Computed values

DFT (r2SCAN) run on Fe2Pd8Al [C2/m], (001) surface plane, 5.8 Å thick film finished: magnetic moment = 0.81 μB per atom
optB88-vdW run on ordered PuSb0.5P0.5 [P4/mmm] finished: magnetic moment = 2.49 μB per atom